First-principles data

r2SCAN+rVV10//rev-vdW-DF2 gives CHNC(CH3)NC* on Co(0001) (remark: the same calculation in rev-vdW-DF2 missed its lab check; some starts fell apart, so it may be short-lived) a formation energy relative to CH4(g), NH3(g) and H2(g) of 6.30 eV. r²SCAN gives an N vacancy near the SiO2/polar-GaN interfaces (3.9 Å inside GaN from its Ga-polar (0001) interface with SiO2 (interface 1), bonded to 4 Ga) (remark: one site in one model; a metastable level in HSE06; not converged with the cell's size; the same calculation in HSE06 missed its lab check) an ε(+3/+2) − E_VBM, GaN of 0.00 eV. r2SCAN molecular dynamics gives the recoil ejection of N from the surface of rearranged form of bare β-Si3N4(0001) (N atom 0.46 Å below the topmost atom, with 3 N-Si bonds to the surface, 11.79 eV recoil along the outward surface normal, 1.50 nm² cell, 0 K, single trajectory) an out-of-plane kinetic energy of the nitrogen atom at 67.49 fs of 0.39 eV. transition-state theory on optB88-vdW//r2SCAN+rVV10 (no better than guessing on published processes) gives the initial uptake of (1-ethyl-1,4-cyclohexadiene)(ethylbenzene)ruthenium after the inhibitor butanal (100 Pa; a full layer wherever it stays) on clean Ru(0001) vs. amorphous SiO2 with 4.1 OH/nm² (at 10 Pa precursor) (remark: r2SCAN+rVV10 missed its lab check on sticking probabilities; first steps on ideal surfaces, not a film's selectivity; one patch of a glass that a learned potential made; the limits are for a further step that takes 1 s or no time; the reference surface relaxed to a lower form; the slab has a lower form; this approach missed its lab check on selectivity; uptake on Ru(0001) is rough; uptake on SiO2 is rough) a lower limit of log10 r_uptake(Ru(0001)) − log10 r_uptake(SiO2) at 250 °C of -15.3, a lower limit of log10 r_uptake(Ru(0001)) − log10 r_uptake(SiO2) at 350 °C of -13.5, an upper limit of log10 of the uptake rate on Ru(0001) over that on SiO2 at 250 °C of -10.8 and an upper limit of log10 of the uptake rate on Ru(0001) over that on SiO2 at 350 °C of -7.7. r2SCAN-D4//ωB97X-D3(BJ) gives the gas-phase ion-pair formation e⁻ + Ge(allyl)2 → Ge(allyl)⁺ + allyl⁻ + e⁻ (remark: not checked against measurements) a thermodynamic threshold energy at 0 K of 8.21 eV. rev-vdW-DF2 gives the reaction H2* → 2 H* on Ru(10-15) precovered with 5.9 C2H5 per nm² (1.35 nm² cell) (remark: not checked against measurements; the layer rearranges into a lower form than its reference; it may split as it lands; the search may have missed a lower arrangement of the layer) a reaction energy E_rxn, non-interacting separate adsorbates of -0.90 eV. RPBE//rev-vdW-DF2 gives the reaction 2 NiCp2(g) + SiHCl3(g) + 3 H2(g) → Ni2Si(s) + 4 CpH(g) + 3 HCl(g) (remark: this method missed its lab check, putting depositions too far uphill) a reaction energy from total electronic energies of -1.32 eV, a free energy change of the reaction at 200 °C, 1 bar of each gas of -1.96 eV, a free energy change of the reaction at 300 °C, 1 bar of each gas of -2.15 eV and a free energy change of the reaction at 400 °C, 1 bar of each gas of -2.33 eV. ωB97X-D3(BJ) gives the gas-phase reaction Hf(CH3O)(MeCp)2(CH3) + cyclo[NHSiH2NHSiH2] → Hf(cyclo[NSiH2NHSiH2])(MeCp)2(CH3) + CH3OH (second reactant: a molecular model of a silazane ring of two Si; surface modeled: silicon nitride) a new Hf–N bond length in the first product of 2.07 angstrom, a Mayer's bond order for the new hafnium-nitrogen bond in the first-listed product of 0.97, a Hirshfeld stockholder charge on the first product's hafnium atom of 0.56 e, a r_H–O (new bond in product 2) of 0.96 angstrom and a H–O Mayer bond order in the second product (new bond) of 0.98. HSE06 on r2SCAN geometries predicts that an O atom (bonded to 1 Ga and 2 Zn; 3.69 Å from the defect) at interstitial H (charge -1; as a hydroxyl; nearest metals Zn at 2.5 Å, Zn at 2.5 Å, Zn at 2.7 Å, Zn at 3.2 Å and Zn at 3.6 Å) in amorphous InGaZnO4 with a low mass density of 5.53 g cm⁻³ (remark: such values missed their lab check; a learned potential made the glass; it may ionize in a larger cell; metals trap two of the electrons, and in HSE06 such forms are almost never as stable as charge +1; includes a lasting rearrangement of the glass) has a C_Q(¹⁷O) of 5.10 MHz. PBEsol on rescaled r2SCAN geometries predicts that hydrogen trapped by the carbon vacancy in niobium carbide NbC (Fm-3m, no. 225) (H at a site neighboring 6 Nb) (remark: not checked against measurements) has a binding energy of interstitial hydrogen to the vacancy excluding ZPE (positive for attraction) of 2.16 eV and a H–vacancy binding energy (relative to interstitial H, positive for attraction, with r2SCAN ZPE correction) of 2.33 eV. r2SCAN-D4/SMD//B3LYP-D4 gives F⁻-induced Sc–O bond scission in the Sc2O3 model cluster ScF2(H2O)-OSc(OH)2(H2O) in water (3 additional explicit water molecules, 1 M etchant, pathway in which the metal first binds the incoming group) (remark: this method missed its lab check; includes the metal's uptake of water; the metal may hold too few waters; forms with a further bridge, which can be much lower, were left out) a free energy of the pre-reaction complex with respect to the isolated reactants at 25 °C of -63.7 kJ mol⁻¹, a ΔG_TS1 relative to the sum of the isolated reactants (Sc–F bond making, T = 25 °C) of -42.3 kJ mol⁻¹, a G_rel of the intermediate after coordination of a new non-water ligand to the metal and before bond cleavage (25 °C, reference: separated reactants) of -98.1 kJ mol⁻¹, a Gibbs energy of the Sc–O cleavage transition state (TS2) at 25 °C measured from the reactants at infinite separation of -50.5 kJ mol⁻¹ and a Gibbs energy ΔG of the post-reactive complex relative to the reactants at infinite separation (25 °C) of -66.6 kJ mol⁻¹. r2SCAN-D4//ωB97X-D3(BJ) gives the gas-phase dissociative ionization e⁻ + CuHCl → CuH⁺ + Cl + 2 e⁻ (remark: not checked against measurements) a thermodynamic threshold energy at 0 K of 12.13 eV. HSE06 predicts that an interstitial O2 molecule in amorphous In-Ga-Zn oxide (In:Ga:Zn = 2:3:1) (at a void-edge site hosting molecular O2 (S = 1) at q = 0, one O coordinated to Zn at 2.21 Å and the other to no metal) (remark: a learned potential made the glass; not checked against measurements, and a related check on crystals missed; one site in one model) has an effective U of the defect of 0.74 eV. r2SCAN-D4//PBE0-D3(BJ) gives the gas-phase reaction PF3 + H2O → PF2(OH) + HF (remark: not checked against measurements) a reaction enthalpy at 298 K of 20.5 kJ mol⁻¹. r²SCAN gives wurtzite ZnO doped with 41.7% Cd on the cation sites (zero external stress, single Zn28Cd20O48 SQS cell, concerted ferroelectric switching via layered hexagonal geometry) (remark: the same calculation in r2SCAN+rVV10 missed its lab check; real films switch at far lower fields) an intrinsic coercive field from the maximum slope of the switching path, forward of 13.5 MV/cm and an intrinsic coercive field for backward switching, from the steepest slope of the energy path of 13.7 MV/cm. binary-encounter-Bethe (BEB) theory on Hartree-Fock orbitals with an ωB97M-V threshold predicts that gaseous GeHFCl2 (name: dichlorofluorogermane) (remark: not checked against measurements) has an electron-impact ionisation rate coefficient for Maxwellian electrons at kT = 2 eV of 9e-17 m³/s, an electron-impact ionisation rate coefficient for Maxwellian electrons at kT = 3 eV of 1.1e-15 m³/s, an electron-impact ionisation rate coefficient for Maxwellian electrons at kT = 5 eV of 9.3e-15 m³/s and an electron-impact ionisation rate coefficient for Maxwellian electrons at kT = 10 eV of 5.8e-14 m³/s. DD-PBE0 predicts that O-vacancy defect in a-In-Ga-Zn-O of metal composition In:Ga:Zn = 5:1:3 (atomic) (remark: a learned potential made the glass; may be too deep; leaves out levels buried in the valence band; some of its traps are shallow in r2SCAN, and may ionise in a larger cell) has a standard deviation over sites of the occupied Kohn-Sham defect level, charge 0 of 0.38 eV. HSE06-D3(BJ)//r2SCAN+rVV10 predicts that the reaction GeH4(g) → GeH3* + H* (dissociative adsorption; GeH3 goes to the Al rest atom and H to the Al adatom) at an adatom and the nearest rest atom (bare Al and bare Al) on clean AlN(0001)-(2×2) with Al adatoms (surface cell area 1.00 nm²) (remark: not checked against measurements; one fragment hasn't reached its own site; other bonds change too; the product isn't quite the equation's) has an E(product) − E(separated reactants) of -1.89 eV. r2SCAN+rVV10 with HSE06 band edges gives a Mg interstitial (Mg_i) in CdI2-type HfS2 (optimal growth conditions for doping, Mg at -1.55 eV on a chemical-potential scale where the pure element is 0) (remark: a lower state may be missing; not checked against measurements) an E_f(q = +2, E_F = E_VBM) of -3.04 eV and a formation energy for E_F in the middle of the band gap of -1.19 eV. HSE06 (partly with r2SCAN force constants) + T-matrix and Boltzmann transport predicts that Al-site Sb (Sb_Al) in zinc blende AlP (F-43m, no. 216) (defect conc. 1E20/cm³, charge 0) (remark: the same calculation in r2SCAN missed its lab check; from a small supercell, whose images affect the defect strongly; rough, as an atom is too loosely held to be harmonic; the force constants are rough) has a phonon heat conductivity at a temperature of 200 K of 33.3 W/m·K, a phonon heat conductivity at a temperature of 400 K of 23.9 W/m·K and a phonon heat conductivity at a temperature of 600 K of 18.6 W/m·K. ωB97M-V/C-PCM//B3LYP-D4 with no outer waters and a literature proton hydration energy gives the aqueous half-reaction [VCl(H2O)5]²⁺ + e⁻ ⇌ [VCl(H2O)5]⁺ (remark: the same calculation in ωB97M-V/SMD missed its lab check) a standard redox potential (vs. SHE) of 0.90 V. r2SCAN+rVV10 predicts that O2 adsorption on the bare alpha-quartz SiO2(0001) slab capped by siloxane bridges (intact molecule, surface coverage 0.70 nm^-2) has a Q_Bader(adsorbate), net of 0.00 e, a vacuum-level change caused by the adsorbate of 0.01 eV and an absolute Hirshfeld spin moment of the adsorbate of 1.99 μB. r²SCAN gives an O atom (bonded to 2 In and 2 Ga; 2.49 Å from the defect) at an O vacancy holding one H (charge -1; as H on metal; the missing O was bonded to 1 In and 2 Ga; nearest metals Ga at 1.4 Å, In at 1.9 Å, Ga at 2.1 Å, In at 3.4 Å and Ga at 3.5 Å) in amorphous In-Ga-Zn oxide (In:Ga:Zn = 1:4:1) (remark: such values missed their lab check; a learned potential made the glass; metals trap two of the electrons, and in HSE06 such forms are almost never as stable as charge +1; the sign means little, as η is near 1) a C_Q(¹⁷O) of 2.62 MHz and a quadrupolar asymmetry of 0.92. ωB97M-V/SMD//B3LYP-D4 with 12 explicit outer waters plus a DLPNO-CCSD(T) correction found without them predicts that the acid ionization [WO2Cl2(H2O)2](aq) ⇌ H⁺(aq) + [WO2Cl2(OH)(H2O)]⁻(aq) (remark: the same calculation in ωB97M-V/SMD missed its lab check; the method's mean absolute error on like measurements is 1.9 log units) has a pK_a at 25 °C of -0.4.